Calculated properties

r2SCAN+rVV10 gives CrNbSe5 (space group P21/m) an electronic DOS at the Fermi energy of 0.23 per eV per atom. DFT-r2SCAN predicts that La<sub>2</sub>AlGe (space group P2<sub>1</sub>/m) has an electronic DOS at the Fermi energy of 0.37 per eV per atom. DFT-r2SCAN predicts that Ca<sub>6</sub>Si<sub>2</sub>Bi (space group Immm) has an electronic DOS at the Fermi energy of 0.36 per eV per atom. DFT-r2SCAN predicts that Zr<sub>2</sub>Co<sub>2</sub>Ir<sub>2</sub>ZnIn (space group P-4m2) has an electronic DOS at the Fermi energy of 0.28 per eV per atom. DFT-r2SCAN predicts that Sr2Au3AlSn4 (space group P-4m2) has an electronic DOS at the Fermi energy of 0.25 per eV per atom. DFT-r2SCAN gives Gd<sub>2</sub>MgRhO<sub>6</sub> (space group P2<sub>1</sub>/c) an electronic DOS at the Fermi energy of 0.12 per eV per atom. DFT-r2SCAN predicts that La<sub>2</sub>FeIr<sub>2</sub> (space group Immm) has an electronic DOS at the Fermi energy of 0.67 per eV per atom. DFT-r2SCAN predicts that Rh2SbTe (space group P-6m2) has an electronic DOS at the Fermi energy of 0.52 per eV per atom. DFT-r2SCAN gives NiAuGa (space group Cmcm) an electronic DOS at the Fermi energy of 0.40 per eV per atom. r2SCAN+rVV10 gives RhGeTe<sub>4</sub> (space group C2/m) an electronic DOS at the Fermi energy of 0.44 per eV per atom. DFT-r2SCAN predicts that Ag<sub>5</sub>F (space group Cm) has an electronic DOS at the Fermi energy of 0.23 per eV per atom. DFT-r2SCAN gives Cr4ZnAlC2 (space group P-6m2) an electronic DOS at the Fermi energy of 0.49 per eV per atom. DFT-r2SCAN predicts that Ti<sub>4</sub>Zn<sub>3</sub>Ga (space group Pmmm) has an electronic DOS at the Fermi energy of 0.45 per eV per atom. DFT-r2SCAN gives CaPd2Ag (space group P4/mmm) an electronic DOS at the Fermi energy of 0.27 per eV per atom. DFT-r2SCAN predicts that YMgSn<sub>2</sub> (space group P4/mmm) has an electronic DOS at the Fermi energy of 0.48 per eV per atom. DFT-r2SCAN predicts that CaAg<sub>11</sub>Zn (space group C2/m) has an electronic DOS at the Fermi energy of 0.29 per eV per atom. DFT-r2SCAN gives VTc2Se4 (space group P1) an electronic DOS at the Fermi energy of 0.081 per eV per atom. DFT-r2SCAN predicts that Zr<sub>2</sub>Co<sub>3</sub>Sn (space group P6<sub>3</sub>/mmc) has an electronic DOS at the Fermi energy of 0.51 per eV per atom. r2SCAN+rVV10 predicts that Sr<sub>2</sub>Pd<sub>3</sub>Bi<sub>2</sub> (space group C2/m) has an electronic DOS at the Fermi energy of 0.44 per eV per atom. r2SCAN+rVV10 predicts that TaSb<sub>3</sub>S<sub>8</sub> (space group R-3m) has an electronic DOS at the Fermi energy of 0.37 per eV per atom. DFT-r2SCAN predicts that Rh<sub>2</sub>Ir (space group P-3m1) has an electronic DOS at the Fermi energy of 1.05 per eV per atom. DFT-r2SCAN predicts that Cu9S8 (space group Fm-3m) has an electronic DOS at the Fermi energy of 0.97 per eV per atom. DFT-r2SCAN predicts that B1 Dy1 Ni4 (space group P6/mmm, No. 191) has an electronic DOS at the Fermi energy of 0.37 per eV per atom. DFT-r2SCAN gives ZrCoIrSn (space group F-43m) an electronic DOS at the Fermi energy of 0.035 per eV per atom.